Crystal; Symmetry; System; Theory; Remark; Result
MgSeF; C2/m; -; r²SCAN; -; "theoretical density 3.501 g/cm3; average distance from each atom to its closest neighbor 2.122 angstrom; a-axis length 10.47 angstrom; cell length b 3.579 angstrom; c lattice constant 6.356 angstrom; interaxial angle β in the conventional cell 103.0 deg"
TiFeNiAl; F-43m; (001)-plane biaxial strain: +4.5%; HSEsol; doubtful; calculated energy band gap 0.00 eV
CdSiBr6; R-3; -; BEEF-vdW; -; atomic volume 29.2 Å³ per atom
HfNb2Ti3N6; P312; -; HSE06; -; D(E) averaged from about 0.4 eV below to about 0.4 eV above EF 0.403 states/eV per atom